DFT results

r2SCAN run on CTaTiZn (R3m, No. 160), (112̄0) surface plane, film thickness 9.2 Å finished: mean distance to the closest neighbouring atom = 2.175 angstrom, film thickness t from the outermost nuclear positions = 7.747 angstrom, minimum nearest-neighbour distance = 2.009 angstrom
r²SCAN+SOC run on PbCd2SeTe2 (Cm), (010) surface, 4.5 Å film (remark: doubtful: it includes the strain energy of another functional's geometry) finished: specific surface energy = 0.22 J/m2